Within GGA-PBE, CoAl [R-3m] (-0.75% uniaxial strain along [11-20]) is found to have a net moment of 0.3 μB/atom.
Within WC, CaMn₂Pb₂ [#139] (spins alternating (001) planes) is found to have a net moment of 0.0 μB/atom.